Simulation summary

B-terminated CuAl2-type Mo2B(001) with an Au(001) overlayer | r²SCAN+rVV10 | separation work: 2.86 J m-2 | Wad (capped at 2γ_metal): 2.79 J m-2 | Young's contact angle: 0 degrees | interface spacing: 1.62 Å